crystal & space group & system & theory & remark & result \\
\hline
PtPd3Se8 & C2/m & neutral point defect Se_Pd (site 2 of 2), 36-atom cell, from the pure elements & HSE & doubtful: it includes the strain energy of another functional's geometry & formation energy E_f 1.75 eV \\
Sc5Bi(0 1 0) surface & Cmmm & 20.9 Å film & GGA-PBEsol & - & vacuum work function 3.55 eV \\
Mg2Cu4Si2S2SbTe5 & P1 & far pair & rev-vdW-DF2 & doubtful: it includes the strain energy of another functional's geometry & defect pairing energy (negative when pairing is favourable) -0.043 eV \\
CaRhSi(1 0 0) surface & P4/nmm & 8.2 Å film & GGA-PBEsol & - & vacuum work function 3.48 eV \\
Cu2CdSiS4 & I-42m & (100) surface, 5.4 Å film & GGA-PBEsol & - & valence band maximum below the vacuum level 5.59 eV \\
ordered inverse spinel Mg2TiO4 & - & point defect Sb_Mg (4-fold site), 1 in 8 & MACE-MPA-0 (machine-learned potential) & - & ΔE_sub 5.42 eV \\
PtSSe & Cm & ultrathin sheet, 2 layers & HISS & - & calculated electronic band gap 1.59 eV \\
YScCu & - & (110) slab, about 12 Å thick (on the ordered crystal's own axes) & BLYP & - & vacuum work function 2.01 eV \\